DFT results

crystal, symmetry, case, method, remark, formation energy [eV per atom], experimental value
TaTi₃Ru₄, #229, -, SevenNet-0 (machine-learned potential), -, -0.69, -
Ca₂MgZnN, #123, -, hybrid DFT (HSE06), -, -0.40, -
TaPt₂S₂Se₄, #8, -, HSE06+D3(BJ), doubtful: it includes the strain energy of another functional's geometry, -0.59, -
Ta₂NbMo₃, #123, -, DFT (PBEsol), -, -0.17, -
Sc₃RuGa₂Al₃, #189, -, DFT-LDA, doubtful: it includes the strain energy of another functional's geometry, -0.67, -
CdZn₄Te₅, #8, -, SCAN+rVV10, doubtful: it includes the strain energy of another functional's geometry, -0.44, -
Sr₃Pd₇Al₂, #166, -, MS-PBEl, doubtful: it includes the strain energy of another functional's geometry, -0.75, -
HfTi₂Fe₃Ir₃Ga₃, #44, -, MACE-MPA-0 (machine-learned potential), -, -0.56, -
SrMg₂Rh₂, #139, -, DFT (PBEsol), -, -0.23, -
Ga₅P₃As₂, #8, -, DFT (r2SCAN), -, -0.49, -
RbLi2BiCl6, R-3, -, r²SCAN-L, doubtful: it includes the strain energy of another functional's geometry, -1.70, -
Y₂Cu₂Ga, #65, -, optPBE-vdW, doubtful: it includes the strain energy of another functional's geometry, -0.43, -
Y₂Rh₂Zn, #71, -, DFT (PBEsol), -, -0.75, -
Al₅Ga₃P₂Sb₆, #6, -, hybrid DFT (HSE06), doubtful: it includes the strain energy of another functional's geometry, -0.29, -
NbO₂I, #62, "freestanding sheet, 1L nanosheet", r²SCAN+rVV10, -, -2.35, -
Ti4Si3Ge, P2/m, -, hybrid DFT (HSE06), -, -0.55, -
Ga₂SSe₂, #8, -, rSCAN, doubtful: it includes the strain energy of another functional's geometry, -0.73, -
TiRuO4, P21/c, -, DFT (r2SCAN), -, -2.23, -
TiNi₄P₂, #136, -, r²SCAN+rVV10, -, -0.74, -
Sr₂Au₂Bi, #65, -, r²SCAN+SOC, -, -0.88, -
ScInTe₃, #36, "freestanding sheet, 1L nanosheet", hybrid DFT (HSE06), doubtful: it includes the strain energy of another functional's geometry, -0.94, -
TaAl, #194, -, PET-MAD-S 1.6 (machine-learned potential), -, -0.25, TaAl (phase not stated): formation enthalpy = -19.2 kcal/mol (298 K)
Y₆Al₂N, #225, -, DFT-LDA, doubtful: it includes the strain energy of another functional's geometry, -0.68, -
NiAgAl₂, #123, -, hybrid DFT (HSE06), doubtful: it includes the strain energy of another functional's geometry, -0.39, -
PbBrI, #189, -, DFT (PBEsol), -, -0.91, -
TaV5CrGa, Pmm2, -, DFT (r2SCAN), -, -0.06, -
MgZnCd₂O₄, #47, -, DFT-LDA, doubtful: it includes the strain energy of another functional's geometry, -1.65, -
Zr₄TeSe₃, #25, -, mBEEF, -, -1.19, -
Na₂MnBr₂Cl₂, #25, -, DFT (PBEsol), -, -1.41, -
LaSbP₂, #8, -, SevenNet-0 (machine-learned potential), -, -0.77, -
CoNi4Al5, C2/m, -, DFT (r2SCAN), -, -0.64, -
cubic ZrV₂O₇, #205, -, r²SCAN+rVV10, -, -2.89, -